Simulation summary

AlGa2Sb3 in #119; DFT (LDA); transverse sound velocity vt of the polycrystalline aggregate: 2.533 km s⁻¹; θD from elastic constants: 275.8 K
ZrSi2 in #70; DFT-PBE; transverse sound velocity vt of the polycrystalline aggregate: 4.483 km s⁻¹; θD from elastic constants: 576.9 K [experiment: ZrSi2 (Cmcm): Debye temperature = 678 K]